[r2SCAN] germanium (space group Fd3̄m), under uniaxial strain perpendicular to (100), in-plane lattice parameters fixed: volume change (at 1.2% tensile strain) = 1.2 %, volume change (at 3% tensile strain) = 3.0 %, volume change (at 6% tensile strain) = 6.0 %, volume change (at 9% tensile strain) = 9.0 %, volume change (at 12% tensile strain) = 12.0 %, volume change (at 15% tensile strain) = 15.0 %
[BEEF-vdW on rev-vdW-DF2 geometries] clean monoclinic HfO₂(001), ordered monolayer of the amine C12H27N (R-NH2 → RNH2*, R = dodecyl), areal density 3.79 nm⁻², 1-molecule supercell (remark: this kind of calculation missed its lab check; such changes were mostly too negative): change in work function on coating (the step in the vacuum level, with no band bending) = -2.47 eV
[r²SCAN+rVV10] α-cristobalite SiO₂(101) slab bearing 4.9 single silanols (≡Si-OH) per square nanometer of surface, loss peak (mostly the O-H stretch of hydrogen-bonded OH bonded to Si; the higher in wavenumber of 2 such) in the infrared difference spectrum (after less before, reacting groups only, field normal to the surface, 20 cm-1 line width) of the step Hf-O-H* + HfCl4 → Hf-O-HfCl3* + HCl (earlier: HfCl4 binds at O-H and loses Cl as HCl, then H2O replaces the grafted group's Cl with OH, releasing HCl (three times)), 1.6 nm² surface cell (remark: not checked against measurements; the product may have lower forms): infrared intensity lost (per cell, as that of one line of the same height) = 380 km/mol
[HISS] V_O with 2 added H near the a-SiO₂/a-InGaZnO₄ interface, 6.4 Å into the a-InGaZnO₄ from interface 1 (remark: one site in one model; the passivant doesn't stay bonded at the defect; not checked against measurements): binding energy (positive if bound) relative to 2 free H atoms (Fermi level at the CBM of amorphous InGaZnO4) = 5.03 eV